Calculated properties

a-Si3N4 surface at coverages of 4.3 nm⁻² for NH2 and 4.3 nm⁻² for NH, etch step (*N)2SiF2 + HF(g) + H2O(g) → (*N)SiF3 + *NH + H2O(g) (HF breaking the Si-N back bond, with H2O as the proton's relay; once the site has reacted with 1 HF), at the Si that starts bonded to F at 1.59, F at 1.60, N at 1.71 and N at 1.73 Å, whose 1.71 Å bond breaks, 1.16 nm² cell by rev-vdW-DF2//r2SCAN+rVV10 (remark: r2SCAN+rVV10 missed its lab check on barriers; its edge-sharing tetrahedra may be unusually reactive; one patch of a glass that a learned potential made; one site of one small amorphous model; the surface is metastable, as it has a lower form) → transition-state energy (relative to the separated reactants) 0.10 eV, reverse barrier (from the adsorbed products) 1.30 eV
alpha-alumina, hafnium dopant on an aluminum site paired with interstitial hydrogen (Hf_Al–H_i), net spin 0 μB at charge +2 and 1 μB at charge +1, in a metastable form at charge +2 by HISS (remark: one charge is never the lowest (negative U); the pair isn't bound at some charges; one vibration describes it poorly; such values missed their lab check) → Huang Rhys factor (charge +2, from the geometry of charge +1) 38, effective phonon energy (charge +2, along the +2/+1 configuration coordinate) 139 meV, Huang Rhys factor (charge +1, from the geometry of charge +2) 34, effective phonon energy (charge +1, along the +2/+1 configuration coordinate) 59 meV, emission width at 0 K (electron capture at charge +2) 0.58 eV
CHCCH* on Rh(100) by rev-vdW-DF2 (remark: this method missed its lab check) → formation energy (against CH4(g) and H2(g)) 2.81 eV
wurtzite gallium nitride (space group P63mc, No. 186), potassium dopant on a gallium site (K_Ga), charge 0, spin 1, about Cs symmetry, nucleus: Ga with 4 N at 1.92 to 1.96 Å, 1.96 Å from the atom with the most spin, mean of 2 alike by DD-PBE0 on HSE06 geometries → quadrupole coupling eQVzz/h of ⁶⁹Ga 18.8 MHz, net spin on the atom (in its Voronoi cell) -0.003 electrons
cleavage of Si(OH)3-SiH2PH2 at its Si-Si bond by HF2⁻ in water, as a cluster model for phosphorus-doped silicon, 3 further explicit waters, etchant at 1 mol/L, associative path by ωB97M-V/SMD//B3LYP-D4 (remark: this method missed its lab check) → electronic energy of the reactant complex relative to the separated reactants -55.9 kJ/mol, electronic energy of the first transition state relative to the separated reactants (Si-F forms and H transfer) -20.9 kJ/mol, electronic energy of the first intermediate relative to the separated reactants (adduct) -42.9 kJ/mol, electronic energy of the second transition state relative to the separated reactants (Si-Si breaks) -17.0 kJ/mol, electronic energy of the second intermediate relative to the separated reactants (with the bond broken and a new group on the center) -33.5 kJ/mol, electronic energy of the third transition state relative to the separated reactants (H transfer) -22.4 kJ/mol
amorphous ternary oxide containing indium and gallium in a mole ratio of 1 to 2, metal with a share of the trapped electrons at an O vacancy holding one H (charge -1; with two electrons trapped on metals) by HSE06 ΔSCF on r2SCAN geometries (remark: not checked against measurements; a learned potential made the glass; without the cell's charged background, about 0.2 eV higher per unit of positive charge; some sites aren't minima in HSE06; some sites include a lasting rearrangement of the glass; most sites are probably less stable than at charge +1) → core-level Ga 2p binding-energy shift (relative to its element's mean in the defect-free film, mean over 17 sites where that is Ga) -0.54 eV, core-level Ga 2p binding-energy shift (relative to its element's mean in the defect-free film, lowest of 17 sites where that is Ga) -0.89 eV, core-level Ga 2p binding-energy shift (relative to its element's mean in the defect-free film, highest of 17 sites where that is Ga) -0.07 eV
adsorbate-free Cu(111), F atom (bonded to I, and to Cu of the surface; F-I 2.13 Å, F-surface Cu 2.12 Å; one of 2 alike) of intact adsorbed IF5, coverage 1.14 per nm² by r2SCAN ΔSCF on r2SCAN+rVV10 geometries (remark: not checked against measurements; partly dissociated, with a bond stretched by over 18%) → core-level F 1s binding-energy shift (relative to F bonded to I in gaseous IF5, a mean over 5 such atoms, after adding the adsorbate-free surface's work function) -4.93 eV, initial-state part of the F 1s shift (relative to F bonded to I in gaseous IF5, a mean over 5 such atoms, after adding the adsorbate-free surface's work function) -1.73 eV, final-state (screening) part of the F 1s shift (relative to F bonded to I in gaseous IF5, a mean over 5 such atoms, after adding the adsorbate-free surface's work function) -3.20 eV
monoclinic (P21/c) Hf0.25Zr0.75O2 with Sr on 6.25% of the cation sites and compensating vacancies on 3.12% of the O sites, stress-free, one quasi-random Zr23Hf7Sr2O62 cell by DFT (LDA) → mean static permittivity (at fixed strain) 18.9, lowest principal static permittivity (at fixed strain) 15.7, middle principal static permittivity (at fixed strain) 20.0, highest principal static permittivity (at fixed strain) 21.1
sinoite (disilicon dinitride oxide), fluorine dopant on an oxygen site paired with a phosphorus dopant on a silicon site (F_O–P_Si), charge 0, C1 symmetry by DFT-r2SCAN → bond length F-Si (at the defect) 1.585 Å, net spin moment 0 μB
hydroxylated (001) face of monoclinic-phase HfO2 with bridge-bonded OH at an areal density of 7.6 nm⁻², band of the bend of OH bonded to two Hf (the higher in wavenumber of 2 such; one mode per cell) at the reacting site before the step O-H* + O-MoO2Cl* → (O)2MoO2* + HCl (earlier: MoO2Cl2 binds at O-H and loses Cl as HCl), 1.1 nm² cell by DFT-PBEsol (remark: not checked against measurements) → infrared intensity (per cell, field normal to the surface) 0.1 km/mol
a-InGaZnO (In:Ga:Zn = 10:1:1), O atom (neighbours In at 2.14 Å (which has 5 O), In at 2.15 Å (5 O), In at 2.26 Å (6 O), In at 2.40 Å (5 O); 2.37 Å from the defect) at an O vacancy (charge +2; the missing O was bonded to 4 In; nearest metals In at 2.1 Å, In at 2.2 Å, In at 2.5 Å, In at 2.6 Å and Zn at 3.4 Å) by LAK with a full core hole on r2SCAN geometries (remark: such values missed their lab check; a learned potential made the glass) → shift of the onset of the O K-edge absorption (relative to the same atom without the defect) -0.54 eV, shift of the centroid of the O K-edge absorption (relative to the same atom without the defect) -0.18 eV
4H-SiC (space group P63mc), P on Si's site next to vanadium (V, which isn't a vacancy) on Si's site, 4H polytype, charge 0, spin 1, on the quasi-cubic site of Si and the quasi-cubic site of Si, about C1 symmetry, nucleus: Si with 4 C at 1.84 to 1.90 Å, 3.09 Å from the atom with the most spin, mean of 2 alike by DFT-HSE06 → net spin on the atom (in its Voronoi cell) 0.008 electrons, net s spin on the atom (in its PAW sphere) 0.004 electrons, net p spin on the atom (in its PAW sphere) 0.004 electrons